Compound	System	Method	Remark	Log10 of the net rate per site in s⁻¹, ignoring competing reactions (150 °C)	Log10 of the net rate per site in s⁻¹, ignoring competing reactions (250 °C)	Log10 of the net rate per site in s⁻¹, ignoring competing reactions (350 °C)	Log10 of the net rate per site in s⁻¹, ignoring competing reactions (450 °C)
a-SiO2 (4.1 OH/nm²)	reaction C8H11O3Si* + H* → C8H12O3Si at a full inhibitor layer of trimethoxy(phenyl)silane (bound by SiPh(OMe)3 + H* → SiC8H11O2* + CH4O; 2.1 per nm²), A = 1.45 nm² per cell	transition-state theory on HSE06-D3(BJ)//r2SCAN+rVV10	r2SCAN+rVV10 missed its lab check on layers' densities and losses; one patch of a glass that a learned potential made; the reference surface relaxed to a lower form; the slab has a lower form; with estimated vibrations	-14.4	-8.0	-3.6	-0.5